According to HSE12, the neutral nitrogen self-interstitial in N6 Ti5 Zr1 (P4/mmm, No. 123) (calculated in a cell of 48 atoms) has an electronic density of states near the Fermi level (within about 0.4 eV) of 0.280 states/eV per atom.

At the BLYP level, Cu substituting for Pd in Pd3AuSn2Sb6 (R-3) (1 in 6) shows an electronic density of states near the Fermi level (within about 0.4 eV) of 0.460 states/eV per atom.

According to rev-vdW-DF2, a neutral Ba vacancy (13-fold site) in Ba5Bi2P (P-1) (32-atom cell) has an electronic density of states near the Fermi level (within about 0.4 eV) of 0.401 states/eV per atom.

At the r2SCAN+rVV10 level, a neutral Co vacancy in CaCo4P2 (P42/mnm) (28-atom cell) (remark: doubtful: the cells may be in different spin or electronic states, so their differences needn't come from the stated change) shows an electronic density of states near the Fermi level (within about 0.4 eV) of 0.712 states/eV per atom and a net spin magnetisation per cell of 11.4 μ_B.

At the HSEsol level, a neutral vacant copper site in Ca4 Cu1 Ga1 (I422, No. 97) (calculated in a cell of 24 atoms) shows an electronic density of states near the Fermi level (within about 0.4 eV) of 0.690 states/eV per atom.

At the DFT-LDA level, Ir3 Ti4 (P6_3/m, No. 176) shows an electronic density of states near the Fermi level (within about 0.4 eV) of 0.710 states/eV per atom.

At the rev-vdW-DF2 level, Mg substituting for In in Zr6CoIn2 (P-62m) (25% Mg) shows an electronic density of states near the Fermi level (within about 0.4 eV) of 1.178 states/eV per atom.

At the DFT-LDA level, the neutral fluorine self-interstitial in Ag3 F8 V1 (C222, No. 21) (calculated in a cell of 36 atoms) shows an electronic density of states near the Fermi level (within about 0.4 eV) of 0.398 states/eV per atom.

According to r2SCAN+D3(BJ), Ba2 La1 N2 (C2/m, No. 12) has an electronic density of states near the Fermi level (within about 0.4 eV) of 0.310 states/eV per atom.

According to HSE, Mg substituting for V in Y2V2O7 (Fd-3m) (1 in 8) (remark: doubtful: the run may have ended in a false, metastable or unconverged electronic or spin state) has an electronic density of states near the Fermi level (within about 0.4 eV) of 0.075 states/eV per atom and a degree of spin polarisation around E_F of 100 %.

According to HSE, neutral antisite ruthenium on the platinum sublattice in Pt1 Ru1 (P4/nmm, No. 129) (calculated in a cell of 36 atoms) has an electronic density of states near the Fermi level (within about 0.4 eV) of 0.720 states/eV per atom.

According to optB88-vdW, Au1 Cu1 Mg4 (I422, No. 97) has an electronic density of states near the Fermi level (within about 0.4 eV) of 0.354 states/eV per atom.